r2SCAN on HSE06 geometries predicts that a complex of a Zr-on-Y substitution and a F-on-O substitution in cubic Y₂O₃ (Ia3̄, #206) (charge -1, spin 1/2, on the Y site with 6 O at a mean 2.28 Å, about C1 symmetry, nucleus: Y with 6 O at 2.23 to 2.36 Å, 3.76 Å from the atom with the most spin) (remark: hardly checked against measurements for such a metal; the orbital term is left out, and may be large; the isotropic part lacks core polarization) has an isotropic ⁸⁹Y hyperfine coupling a of -14.8 MHz and an axial ⁸⁹Y hyperfine coupling b (A∥ = a + 2b) of -2.63 MHz.